Simulation summary

Calculations on the scandium hafnium cadmium carbide Sc2HfCdC in #123 with OFR2 yield a density of states within about 0.2 eV of the Fermi level of 0.535 states/eV per atom.